Task: estimate the r2SCAN meta-GGA result for Mg₂PBr in R3̄m, No. 166.
Answer: volume per atom 23.2 Å³ per atom

Q: What does r2SCAN meta-GGA give for Pb₂Mg₂Ba in I4/mmm, No. 139?
A: The flat-surface solar absorptance is 48 %, the plasmonic quality factor −ε1/ε2 at 532 nm is 0.00, the reflectance at 532 nm is 53 %, the visible light transmission (VLT) at 10 nm film thickness is 24 % and the reflectance difference between polarizations at 532 nm is 11 points.